## hexagonal La2O3, Y dopant on a La site, charge state +1, total spin 1/2, approximate point group C1
r2SCAN on HSE06 geometries results
total spin population on the La atoms: -0.02 electrons
total spin population on the O atoms: 1.03 electrons
total spin population on the Y atoms: -0.01 electrons

## monoclinic ZrO2, La dopant on a Zr site paired with a N dopant on an O site, q = +3, S = 1/2, 3-fold coordinated O site with a mean Zr–O distance of 2.09 Å, approximate C1 symmetry
DD-PBE0 on HSE06 geometries results
total spin population on the La atoms: 0.00 electrons
total spin population on the N atoms: 0.65 electrons
total spin population on the O atoms: 0.33 electrons
total spin population on the Zr atoms: 0.02 electrons